DFT results

Calculations on Co₂NiTiSi₂ (P2₁/c) (2 + 2 superlattice) with PBEsol yield an avg. distance from Ti to its 16 NNs of 2.791 angstrom and an avg. distance from Ni to its 16 NNs of 2.774 angstrom.